Calculated properties

polar o-Hf0.5Zr0.5O2 with 6.25% of the cations replaced by Ba and 3.12% of the O sites left vacant as compensation, (001) film, +2% biaxial strain, one Hf15Zr15Ba2O62 SQS, lowest-barrier unconstrained switching path found, 32 f.u. by GGA-PBEsol (remark: not checked against measurements) => barrier height for polarization switching 29.6 meV per formula unit
hydroxylated α-Al2O3(0001) surface bearing 15.3 bridging OH per nm², reaction O-H* + TiCp(NMe2)3 → O-Ti(C5H5)(NMe2)2* + HNMe2 (first ligand exchange), periodic cell with a 1.37 nm² cross section by HSE06-D3(BJ)//r2SCAN+rVV10 (remark: not checked against measurements) => E_ads before reaction (negative = bound) -1.13 eV, energy of reaction ΔEr at the most favourable site studied (reactants and products both separated) -0.66 eV, reaction energy from isolated reactants to adsorbed products (before desorption) 0.34 eV